With r²SCAN+rVV10, we obtain for the etch step *Ti + *OH + HF(g) + H2O(g) → *Ti-F + H2O(g) + H2O(g) (HF turning OH into H2O, with H2O as the proton's relay) on hydroxylated anatase TiO2(001), with 4.7 terminal OH per nm² (1.28 nm² cell) a r(Ti-F) at the TS, bond formed of 2.26 Å, a O-H distance at the transition state (a bond that the reaction forms, shorter of two) of 1.30 Å, a O-H distance at the transition state (a bond that the reaction forms, longer of two) of 1.65 Å, a fluorine-hydrogen distance in the transition-state geometry, for the bond that breaks of 1.08 Å, an oxygen-hydrogen distance in the transition-state geometry, for the bond that breaks of 0.99 Å and an oxygen-titanium distance in the transition-state geometry, for the bond that breaks of 1.79 Å.